First-principles data

Task: estimate the r2SCAN on r2SCAN+rVV10 geometries result for a C atom (in C2H6AlO; bonded to 3 H and Al) of the adsorbed product of the step O-AlMe2* + H2O2 → O-AlMe(OMe)* + H2O (earlier: AlMe3 monomer binds at O-H and loses Me as CH4) on hydroxylated α-Al2O3(0001), with 15.3 bridging OH per nm² (coverage 0.73 per nm²) (remark: the product may have lower forms).
Answer: initial-state Bader charge of C (no core hole) -0.70 e, final-state Bader charge of C, including the core-hole charge -1.36 e and Bader electrons gained by the adsorbate upon core-hole creation (overestimates the charge transfer) 0.10

Task: estimate the r2SCAN on r2SCAN+rVV10 geometries result for a C atom (bonded to 3 H and N; one of 5 alike) of intact adsorbed ZrCp(NMe2)3 on bare m-HfO2(-111) surface (adsorbed at a surface density of 0.76 × 10¹⁴ per cm²).
Answer: initial-state Bader charge of C (no core hole) 0.32 e, final-state Bader charge of C, including the core-hole charge -0.78 e, Bader electrons gained by the adsorbate upon core-hole creation (overestimates the charge transfer) 0.15 and highest minus lowest initial-state C 1s core-level shift (CLS) among like atoms 0.19 eV

Q: What does r2SCAN on r2SCAN+rVV10 geometries give for a C atom (bonded to H and 2 C) of intact adsorbed RuCp2 on bare β-Si3N4(0001) (coverage 0.67 per nm²) (remark: the surface is metastable, as it has a lower form; partly dissociated, with a bond stretched by over 18%)?
A: The initial-state Bader charge of C (no core hole) is -0.15 e.

Q: What does r2SCAN on r2SCAN+rVV10 geometries give for a C atom (in C4H10BO2; bonded to 2 H, O and C; one of 2 alike) of the adsorbed product of the step O-H* + B(OEt)3 → O-B(OEt)2* + EtOH on α-cristobalite SiO2(101) surface with 4.9 single silanol groups per nm² (adsorbed at a surface density of 0.61 × 10¹⁴ per cm²) (remark: the product may have lower forms)?
A: The initial-state Bader charge of C (no core hole) is 0.51 e, the final-state Bader charge of C, including the core-hole charge is -0.55 e and the Bader electrons gained by the adsorbate upon core-hole creation (overestimates the charge transfer) is 0.07.